First-principles data

Ta2W2Ir (I4/mmm) by LDA (VWN) -> density of states N(E) averaged over approximately EF ± 0.2 eV 0.769 states/eV per atom
rhombohedral CsLiNaP (R3m) by DFT-PBEsol -> bulk modulus K 15 GPa
monoclinic K2O5S2 (P2_1/m), -2.25% (001) biaxial strain, out-of-plane dimension fixed by DFT-HSE06 -> theoretical Eg (direct) 5.012 eV, ΔE vs. the undeformed cell 3.799 meV atom⁻¹, average of the two in-plane principal stresses (tension taken as positive) -1.583 GPa
orthorhombic BaLiSScSe2 (Cmcm), -1% (100) biaxial strain by GW (G0W0 from r2SCAN) -> theoretical energy band gap 2.49 eV
tetragonal Cs2I4Se (I4/mmm) by SevenNet-0 (machine-learned potential) -> formation enthalpy -1.07 eV atom⁻¹
trigonal OTi6 (P-31m) by CHGNet 0.3.0 (machine-learned potential) (remark: without LO-TO splitting) -> top zone-centre optical mode 179 cm^-1
trigonal BrCl2Rb3 (P-3m1) by mTASK -> me* 0.47 m0
tetragonal BaCuZn3 (I4mm), using the BaPtZn3 cell parameters by DFT-PBEsol -> density of states N(E) averaged over approximately EF ± 0.2 eV 0.622 states/eV per atom, free-carrier plasma energy averaged over all directions 5.112 eV, intraband plasma frequency ωp (E ∥ ab) 5.491 eV, Drude plasma energy ħω_p along the c axis 4.252 eV, directionally averaged resistivity–mean free path product 11.86 10⁻¹⁶ Ω m², ab-plane ρ × λ 10.18 10⁻¹⁶ Ω m²